First-principles data

- tetragonal PtPb₂ in I4/mcm: PBEsol energy of formation -0.14 eV per atom
- Li3TaO4 in P2/c: HSE06 energy of formation -2.58 eV per atom
- tetragonal LaIr₂In₂ in P4/nmm: r2SCAN energy of formation -0.49 eV per atom
- TbSb3Te6 in P21/m: r²SCAN+rVV10 energy of formation -0.49 eV per atom
- Co3Pt2Ga8 in Cmmm: PBEsol energy of formation -0.41 eV per atom
- Sr2CuSi2O7 in P-421m: r2SCAN energy of formation -2.82 eV per atom
- orthorhombic TaWB in Cmcm: r2SCAN energy of formation -0.59 eV per atom
- monoclinic Na₂HfSe₃ in C2/m: r²SCAN+rVV10 energy of formation -1.53 eV per atom
- tetragonal BaAg₂Bi₂ in P4/nmm: r2SCAN energy of formation -0.47 eV per atom
- orthorhombic La₂Ni₂Ag in Immm: r²SCAN+rVV10 energy of formation -0.25 eV per atom
- orthorhombic Ca₃Pd₄P₄ in Pmmm: r2SCAN energy of formation -1.06 eV per atom
- monoclinic CaLaFeTiO₆ in P2₁: r2SCAN energy of formation -3.10 eV per atom